First-principles data

Task: estimate the GGA-PBE result for cubic thallium iodide.
Answer: mean electron effective mass 0.31 electron masses